DFT results

r2SCAN+rVV10 run on shorted FeCAP made of (001)-oriented Pca21 Hf₀.₅Zr₀.₅O₂ and (111)-oriented, titanium-terminated TiN electrodes, 8 cation planes thick, ordered alloy, rock-salt TiN strained to fit the film, abrupt single-domain model, polarization counted from cubic fluorite, polarized from bottom to top, with one added H atom between cation planes 6 and 7 from the bottom, one per 79 Å², neutral cell, planes counted from the interface that the polarization points away from (remark: not checked against measurements; the film became distorted at an interface) finished: defect-induced band shift relative to the Fermi level in cation plane 1 = -0.01 eV, defect-induced band shift relative to the Fermi level in cation plane 2 = -0.03 eV, defect-induced band shift relative to the Fermi level in cation plane 3 = -0.04 eV, defect-induced band shift relative to the Fermi level in cation plane 4 = -0.05 eV, defect-induced band shift relative to the Fermi level in cation plane 5 = -0.07 eV, defect-induced band shift relative to the Fermi level in cation plane 6 = -0.12 eV
r2SCAN+rVV10 run on ferroelectric o-phase (Pca21) ZrO₂ (111) layer between two grounded Ru (0001) contacts, 6 cation planes thick, hcp Ru strained to fit the film, abrupt single-domain model, polarization counted from cubic fluorite, polarized from bottom to top, with one O vacancy just above cation plane 4 from the bottom (by its place in the cubic fluorite), on a site that is threefold in the bulk, one per 46 Å², neutral cell, planes counted from the interface that the polarization points away from (remark: not checked against measurements) finished: defect-induced band shift relative to the Fermi level in cation plane 1 = -0.09 eV, defect-induced band shift relative to the Fermi level in cation plane 2 = -0.24 eV, defect-induced band shift relative to the Fermi level in cation plane 3 = -0.43 eV, defect-induced band shift relative to the Fermi level in cation plane 4 = -0.47 eV, defect-induced band shift relative to the Fermi level in cation plane 5 = -0.35 eV, defect-induced band shift relative to the Fermi level in cation plane 6 = -0.06 eV